We ran r2SCAN + dilute-defect thermodynamics with r2SCAN vibrations on a Hf interstitial in Al₃Hf (space group I4/mmm, no. 139) (in an open site, not as a dumbbell, lowest such form found, D022 structure) (remark: not checked against measurements) and found that its log10 c_eq (per lattice site) at 400 °C, stoichiometric composition is -26.1, its base-10 logarithm of the equilibrium number of defects per lattice site at 400 °C in off-stoichiometric material with 0.2 at.% excess aluminum is -35.9 and its base-10 logarithm of the equilibrium number of defects per lattice site at 400 °C in off-stoichiometric material with 0.2 at.% excess hafnium is -22.0.
We ran PBEsol + dilute-defect thermodynamics with r2SCAN vibrations on a vacancy on the Zr sublattice in zirconium monosilicide (ZrSi) (space group Cmcm, no. 63) (remark: the same calculation in r2SCAN missed its lab check on diffusion in compounds) and found that its log10 c_eq (per lattice site) at 400 °C, stoichiometric composition is -17.7, its base-10 logarithm of the equilibrium number of defects per lattice site at 400 °C in off-stoichiometric material with 0.2 at.% excess silicon is -9.0 and its base-10 logarithm of the equilibrium number of defects per lattice site at 400 °C in off-stoichiometric material with 0.2 at.% excess zirconium is -33.1.
We ran r2SCAN + dilute-defect thermodynamics with r2SCAN vibrations on a Ta interstitial in tantalum trialuminide (Al₃Ta) (space group I4/mmm, no. 139) (Ta-Al dumbbell on Al's site, oriented about ⟨001⟩, D022 structure) (remark: not checked against measurements) and found that its log10 c_eq (per lattice site) at 400 °C, stoichiometric composition is -50.4, its base-10 logarithm of the equilibrium number of defects per lattice site at 400 °C in off-stoichiometric material with 0.2 at.% excess aluminum is -57.8 and its base-10 logarithm of the equilibrium number of defects per lattice site at 400 °C in off-stoichiometric material with 0.2 at.% excess tantalum is -44.8.
When a Si interstitial in zirconium disilicide (ZrSi₂) (space group Cmcm, no. 63) (in an open site, not as a dumbbell, lowest such form found) is calculated with r2SCAN + dilute-defect thermodynamics with r2SCAN vibrations (remark: not checked against measurements), the log10 c_eq (per lattice site) at 400 °C, stoichiometric composition is -19.9, the base-10 logarithm of the equilibrium number of defects per lattice site at 400 °C in off-stoichiometric material with 0.2 at.% excess silicon is -17.0 and the base-10 logarithm of the equilibrium number of defects per lattice site at 400 °C in off-stoichiometric material with 0.2 at.% excess zirconium is -25.6.
We ran r2SCAN + dilute-defect thermodynamics with r2SCAN vibrations on Al vacancy in AuAl2 (space group Fm-3m) (remark: this method missed its lab check on diffusion in compounds) and found that its log10 c_eq (per lattice site) at 400 °C, stoichiometric composition is -11.2, its base-10 logarithm of the equilibrium number of defects per lattice site at 400 °C in off-stoichiometric material with 0.2 at.% excess aluminum is -13.6 and its base-10 logarithm of the equilibrium number of defects per lattice site at 400 °C in off-stoichiometric material with 0.2 at.% excess gold is -8.7.
When Si on the Pd site in palladium silicide (Pd₂Si) (space group P-62m, no. 189) (site of multiplicity 3 and symmetry m2m, lowest such form found) is calculated with PBEsol + dilute-defect thermodynamics with r2SCAN vibrations (remark: not checked against measurements; the vibrations may not be converged with the k-points; the crystal distorts easily, so it may depend on the cell; may be far off, as the crystal is nearly unstable), the log10 c_eq (per lattice site) at 400 °C, stoichiometric composition is -17.3, the base-10 logarithm of the equilibrium number of defects per lattice site at 400 °C in off-stoichiometric material with 0.2 at.% excess palladium is -28.3 and the base-10 logarithm of the equilibrium number of defects per lattice site at 400 °C in off-stoichiometric material with 0.2 at.% excess silicon is -6.1.
We ran r2SCAN + dilute-defect thermodynamics with r2SCAN vibrations on Al on the Hf site in AlHf (space group Cmcm, no. 63) (remark: not checked against measurements) and found that its log10 c_eq (per lattice site) at 400 °C, stoichiometric composition is -9.6, its base-10 logarithm of the equilibrium number of defects per lattice site at 400 °C in off-stoichiometric material with 0.2 at.% excess aluminum is -2.7 and its base-10 logarithm of the equilibrium number of defects per lattice site at 400 °C in off-stoichiometric material with 0.2 at.% excess hafnium is -16.5.
When an Al interstitial in Al₃Ni₂ (space group P-3m1, no. 164) (in an open site, not as a dumbbell, lowest such form found) is calculated with PBEsol + dilute-defect thermodynamics with r2SCAN vibrations (remark: not checked against measurements), the log10 c_eq (per lattice site) at 400 °C, stoichiometric composition is -4.2, the base-10 logarithm of the equilibrium number of defects per lattice site at 400 °C in off-stoichiometric material with 0.2 at.% excess aluminum is -3.5 and the base-10 logarithm of the equilibrium number of defects per lattice site at 400 °C in off-stoichiometric material with 0.2 at.% excess nickel is -5.1.
When an Al interstitial in AlPt (space group P2₁3, no. 198) (in an open site, not as a dumbbell, lowest such form found) is calculated with PBEsol + dilute-defect thermodynamics with r2SCAN vibrations (remark: not checked against measurements), the log10 c_eq (per lattice site) at 400 °C, stoichiometric composition is -34.5, the base-10 logarithm of the equilibrium number of defects per lattice site at 400 °C in off-stoichiometric material with 0.2 at.% excess aluminum is -28.3 and the base-10 logarithm of the equilibrium number of defects per lattice site at 400 °C in off-stoichiometric material with 0.2 at.% excess platinum is -38.8.
We ran r2SCAN + dilute-defect thermodynamics with r2SCAN vibrations on Al on the Sc site in Al₂Sc (space group Fd-3m, no. 227) (remark: not checked against measurements) and found that its log10 c_eq (per lattice site) at 400 °C, stoichiometric composition is -10.8, its base-10 logarithm of the equilibrium number of defects per lattice site at 400 °C in off-stoichiometric material with 0.2 at.% excess aluminum is -2.7 and its base-10 logarithm of the equilibrium number of defects per lattice site at 400 °C in off-stoichiometric material with 0.2 at.% excess scandium is -19.0.
We ran PBEsol + dilute-defect thermodynamics with r2SCAN vibrations on Si on the Hf site in hafnium disilicide (HfSi₂) (space group Cmcm, no. 63) (remark: not checked against measurements) and found that its log10 c_eq (per lattice site) at 400 °C, stoichiometric composition is -11.7, its base-10 logarithm of the equilibrium number of defects per lattice site at 400 °C in off-stoichiometric material with 0.2 at.% excess hafnium is -25.1 and its base-10 logarithm of the equilibrium number of defects per lattice site at 400 °C in off-stoichiometric material with 0.2 at.% excess silicon is -5.0.
We ran PBEsol + dilute-defect thermodynamics with r2SCAN vibrations on Zr on Al's site in Al3Zr (space group Pm-3m) (remark: not checked against measurements) and found that its log10 c_eq (per lattice site) at 400 °C, stoichiometric composition is -6.3, its base-10 logarithm of the equilibrium number of defects per lattice site at 400 °C in off-stoichiometric material with 0.2 at.% excess aluminum is -10.7 and its base-10 logarithm of the equilibrium number of defects per lattice site at 400 °C in off-stoichiometric material with 0.2 at.% excess zirconium is -2.7.
We ran r2SCAN + dilute-defect thermodynamics with r2SCAN vibrations on an Al interstitial in AlPd (space group P2₁3, no. 198) (in an open site, not as a dumbbell, lowest such form found) (remark: not checked against measurements) and found that its log10 c_eq (per lattice site) at 400 °C, stoichiometric composition is -24.4, its base-10 logarithm of the equilibrium number of defects per lattice site at 400 °C in off-stoichiometric material with 0.2 at.% excess aluminum is -20.3 and its base-10 logarithm of the equilibrium number of defects per lattice site at 400 °C in off-stoichiometric material with 0.2 at.% excess palladium is -28.5.
When Mo_Si antisite paired with an Si interstitial in trimolybdenum silicide (Mo₃Si) (space group Pm-3n, no. 223) (lowest such form found) is calculated with RPBE + dilute-defect thermodynamics with r2SCAN vibrations (remark: not checked against measurements), the log10 c_eq (per lattice site) at 400 °C, stoichiometric composition is -45.6, the base-10 logarithm of the equilibrium number of defects per lattice site at 400 °C in off-stoichiometric material with 0.2 at.% excess molybdenum is -43.5 and the base-10 logarithm of the equilibrium number of defects per lattice site at 400 °C in off-stoichiometric material with 0.2 at.% excess silicon is -47.6.
When a Si interstitial in titanium disilicide (TiSi₂) (space group Cmcm, no. 63) (in an open site, not as a dumbbell, lowest such form found) is calculated with r2SCAN + dilute-defect thermodynamics with r2SCAN vibrations (remark: not checked against measurements), the log10 c_eq (per lattice site) at 400 °C, stoichiometric composition is -29.1, the base-10 logarithm of the equilibrium number of defects per lattice site at 400 °C in off-stoichiometric material with 0.2 at.% excess silicon is -27.0 and the base-10 logarithm of the equilibrium number of defects per lattice site at 400 °C in off-stoichiometric material with 0.2 at.% excess titanium is -33.4.
When a vacancy on the Si sublattice in calcium monosilicide (CaSi) (space group Cmcm, no. 63) is calculated with RPBE + dilute-defect thermodynamics with r2SCAN vibrations (remark: the same calculation in r2SCAN missed its lab check on diffusion in compounds), the log10 c_eq (per lattice site) at 400 °C, stoichiometric composition is -8.7, the base-10 logarithm of the equilibrium number of defects per lattice site at 400 °C in off-stoichiometric material with 0.2 at.% excess calcium is -2.4 and the base-10 logarithm of the equilibrium number of defects per lattice site at 400 °C in off-stoichiometric material with 0.2 at.% excess silicon is -13.8.